Calculations on the reaction SiH3OC(CH3)(CHC(CH3)(O))* → SiH2OC(CH3)(CHC(CH3)(O))* + H* on Ru(0001) with RPBE//rev-vdW-DF2 (remark: it probably has a faster way to split; no saddle, as the path falls straight to the products; a reactant or product has no intact minimum) yield an energy of the proposed path's top relative to the gas-phase reactant of -1.85 eV. With RPBE//rev-vdW-DF2, we obtain for dissociation of adsorbed Br$_2$ into 2 Br adatoms on the Al-terminated Al$_3$Ti(110) surface (remark: no saddle, as the path falls straight to the products; a reactant or product has no intact minimum) an energy of the proposed path's top relative to the gas-phase reactant of -1.36 eV. With optB88-vdW//rev-vdW-DF2, we obtain for the dissociation of adsorbed SiHBr$_3$ into adsorbed SiHBr$_2$ and Br on Mo(321) (remark: the same calculation in rev-vdW-DF2 missed its lab check; it probably has a faster way to split; no saddle, as the path falls straight to the products; a reactant or product has no intact minimum; further bonds break past the saddle) an energy of the proposed path's top relative to the gas-phase reactant of -3.04 eV. With RPBE//rev-vdW-DF2, we obtain for the surface dissociation step Si$_2$H$_6$* + * → SiH$_3$SiH$_2$* + H* on Co/Si-terminated CoSi$_2$(110) (remark: it probably has a faster way to split; no saddle was found on the path; a reactant or product has no intact minimum; further bonds break past the saddle) an energy of the proposed path's top relative to the gas-phase reactant of 0.14 eV. Calculations on the reaction SiBr2* → SiBr* + Br* on Si/Ti-terminated C54-TiSi2(131) (axes a < b < c) with optB88-vdW//rev-vdW-DF2 (remark: the same calculation in rev-vdW-DF2 missed its lab check; no saddle, as the path falls straight to the products; a reactant or product has no intact minimum) yield an energy of the proposed path's top relative to the gas-phase reactant of -3.59 eV.